Within transition-state theory on ωB97M-V//r2SCAN+rVV10, AlCl3 adsorbed on a full inhibitor layer of (dimethylamino)trimethylsilane (bound by SiMe3(NMe2) + H* → SiC3H9* + C2H7N; 0.7 per nm²) on methylated a-SiO2 slab modeling SiOCH, bearing 2.8 Si-CH3 groups and 1.4 OH groups per nm² (1.45 nm² supercell, gas pressure 10 Pa) (remark: not checked against measurements; one patch of a glass that a learned potential made; the slab may have a lower form; with estimated vibrations) is found to have a log10 of the equilibrium fractional coverage by the intact molecule at 250 °C, ignoring reactions of -2.1.

Within transition-state theory on rev-vdW-DF2//r2SCAN+rVV10, bis(2,4-dimethylpentadienyl)ruthenium adsorbed on a full inhibitor layer of butanethiol (bound by BuSH → C4H9S* + ½ H2; 5.7 per nm²) on Ru (0001), bare (1.57 nm² supercell, gas pressure 10 Pa) (remark: not checked against measurements; with estimated vibrations) is found to have a log10 of the equilibrium fractional coverage by the intact molecule at 250 °C, ignoring reactions of -11.2.